When the gas-phase dissociation AlMe2(OiPr) → AlMe2 + OiPr is calculated with B2GP-PLYP-D3(BJ)//ωB97X-D3(BJ) (remark: not checked against measurements), the bond dissociation energy at 0 K is 5.11 eV.

We ran CCSD(T)//ωB97X-D3(BJ) on RuOI2 → RuI2 + O (gas phase) (remark: not checked against measurements; some of this molecule's thresholds have a large triples correction; a ground state's spin is unsure) and found that its bond dissociation energy at 0 K is 4.65 eV.

We ran B2GP-PLYP-D3(BJ)//ωB97X-D3(BJ) on the gas-phase dissociation Co(C2Me2)(CO)(NO) → Co(C2Me2)(CO) + NO (C2Me2: 2-butyne) (remark: not checked against measurements; spin-contaminated; an electronic state is unsure) and found that its bond dissociation energy at 0 K is 2.35 eV.

We ran B2GP-PLYP-D3(BJ)//ωB97X-D3(BJ) on the gas-phase dissociation ZrHCl → ZrCl + H (remark: not checked against measurements; a ground state's spin is unsure) and found that its bond dissociation energy at 0 K is 3.08 eV.

We ran PBE0-D3(BJ)//ωB97X-D3(BJ) on the gas-phase dissociation BCl2(NH3) → BCl(NH3) + Cl (remark: not checked against measurements) and found that its bond dissociation energy at 0 K is 4.56 eV.

When NbF2Cl2 → NbF2Cl + Cl (gas phase) is calculated with B2GP-PLYP-D3(BJ)//ωB97X-D3(BJ) (remark: not checked against measurements), the bond dissociation energy at 0 K is 4.11 eV.

We ran B2GP-PLYP-D3(BJ)//ωB97X-D3(BJ) on the removal of PH3 from gaseous Ru(CO)4(PH3) to leave Ru(CO)4 (remark: not checked against measurements) and found that its bond dissociation energy at 0 K is 1.40 eV.

When LuF2 → LuF + F (gas phase) is calculated with ωB97M-V//ωB97X-D3(BJ) (remark: not checked against measurements), the bond dissociation energy at 0 K is 5.64 eV.

We ran CCSD(T)//ωB97X-D3(BJ) on the removal of CO from gaseous RuF(CO)3 to leave RuF(CO)2 (remark: not checked against measurements) and found that its bond dissociation energy at 0 K is 1.03 eV.

We ran ωB97M-V//ωB97X-D3(BJ) on the gas-phase dissociation MoCp(NH2) → Mo(NH2) + Cp (remark: not checked against measurements; a structure keeps a stray imaginary mode) and found that its bond dissociation energy at 0 K is 3.86 eV.

When the gas-phase dissociation Si(nBu)F3 → SiF3 + nBu is calculated with PBE0-D3(BJ)//ωB97X-D3(BJ) (remark: not checked against measurements), the bond dissociation energy at 0 K is 4.05 eV.

When the gas-phase dissociation InHMeCl → InHMe + Cl is calculated with PBE0-D3(BJ)//ωB97X-D3(BJ) (remark: not checked against measurements), the bond dissociation energy at 0 K is 4.22 eV.

When the unimolecular decomposition of CH2=CF to CH2C + F in the gas phase (parent molecule: 1-fluorovinyl radical) is calculated with r2SCAN-D4//ωB97X-D3(BJ) (remark: not checked against measurements), the bond dissociation energy at 0 K is 4.30 eV.

When the gas-phase dissociation TiCl2(NMe2) → TiCl2 + NMe2 is calculated with CCSD(T)//ωB97X-D3(BJ) (remark: not checked against measurements), the bond dissociation energy at 0 K is 3.71 eV.

We ran CCSD(T)//ωB97X-D3(BJ) on the gas-phase dissociation V(NH2)4 → V(NH2)3 + NH2 (remark: not checked against measurements; some of this molecule's thresholds have a large triples correction) and found that its bond dissociation energy at 0 K is 3.46 eV.

We ran B2GP-PLYP-D3(BJ)//ωB97X-D3(BJ) on PHF → PH + F (gas phase) (remark: not checked against measurements) and found that its bond dissociation energy at 0 K is 4.64 eV.

We ran PBE0-D3(BJ)//ωB97X-D3(BJ) on the removal of C2H4 from gaseous GeH2(C2H4) to leave GeH2 (remark: not checked against measurements) and found that its bond dissociation energy at 0 K is 0.92 eV.

We ran B2GP-PLYP-D3(BJ)//ωB97X-D3(BJ) on the gas-phase dissociation GeCl3(NHtBu) → GeCl3 + NHtBu (remark: not checked against measurements) and found that its bond dissociation energy at 0 K is 3.46 eV.

We ran PBE0-D3(BJ)//ωB97X-D3(BJ) on RuI → Ru + I (gas phase) (remark: not checked against measurements; includes a large, rough spin-orbit shift; an atom's spin-orbit lowering may be too small) and found that its bond dissociation energy at 0 K is 2.58 eV.

When the gas-phase dissociation Si(OMe)3(OPh) → Si(OMe)2(OPh) + OCH3 is calculated with PBE0-D3(BJ)//ωB97X-D3(BJ) (remark: not checked against measurements), the bond dissociation energy at 0 K is 5.03 eV.

We ran CCSD(T)//ωB97X-D3(BJ) on CH2I → CHI + H (gas phase) (remark: not checked against measurements; a ground state's spin is unsure; spin-contaminated) and found that its bond dissociation energy at 0 K is 4.39 eV.

When CHF2I → CF2I + H (gas phase) is calculated with PBE0-D3(BJ)//ωB97X-D3(BJ) (remark: not checked against measurements), the bond dissociation energy at 0 K is 3.99 eV.

We ran PBE0-D3(BJ)//ωB97X-D3(BJ) on the gas-phase dissociation Fe(OH)(Me-amd) → Fe(Me-amd) + OH (Me-amd: N,N'-dimethylacetamidinato) (remark: not checked against measurements; a ground state's spin is unsure) and found that its bond dissociation energy at 0 K is 4.59 eV.

When the gas-phase dissociation Zn(nPr) → Zn + nPr is calculated with ωB97M-V//ωB97X-D3(BJ) (remark: not checked against measurements), the bond dissociation energy at 0 K is 0.46 eV.

We ran r2SCAN-D4//ωB97X-D3(BJ) on the gas-phase dissociation MoO2Cl2(py) → MoOCl2(py) + O (py: pyridine) (remark: not checked against measurements; a ground state's spin is unsure) and found that its bond dissociation energy at 0 K is 5.86 eV.

When GeCl3(O2CH) → GeCl2(O2CH) + Cl (gas phase) is calculated with r2SCAN-D4//ωB97X-D3(BJ) (remark: not checked against measurements), the bond dissociation energy at 0 K is 3.67 eV.

We ran ωB97M-V//ωB97X-D3(BJ) on the gas-phase dissociation Zn(OH)2 → Zn(OH) + OH (remark: not checked against measurements) and found that its bond dissociation energy at 0 K is 4.19 eV.

When the gas-phase dissociation SiH3(dmae) → SiH2(dmae) + H (dmae: 2-dimethylaminoethoxo) is calculated with B2GP-PLYP-D3(BJ)//ωB97X-D3(BJ) (remark: not checked against measurements), the bond dissociation energy at 0 K is 3.75 eV.

When the gas-phase dissociation CuCl(CNMe) → CuCl + CNMe (CNMe: methyl isocyanide) is calculated with B2GP-PLYP-D3(BJ)//ωB97X-D3(BJ) (remark: not checked against measurements), the bond dissociation energy at 0 K is 2.42 eV.

When the removal of CO from gaseous Fe(CO)3(OH2) to leave Fe(CO)2(OH2) is calculated with B2GP-PLYP-D3(BJ)//ωB97X-D3(BJ) (remark: not checked against measurements; spin-contaminated), the bond dissociation energy at 0 K is 1.85 eV.

We ran ωB97M-V//ωB97X-D3(BJ) on NbF5(CO) → NbF4(CO) + F (gas phase) (remark: not checked against measurements) and found that its bond dissociation energy at 0 K is 5.19 eV.

When TiF2 → TiF + F (gas phase) is calculated with CCSD(T)//ωB97X-D3(BJ) (remark: not checked against measurements), the bond dissociation energy at 0 K is 6.58 eV.